orthorhombic ThRuSe3 in Pnma, #62 was studied in r²SCAN+rVV10, where its density equals 8.81 g/cm^3, its energy above the lowest-energy combination of other phases equals 107 meV per atom and its cohesive energy per atom equals 5.51 eV per atom.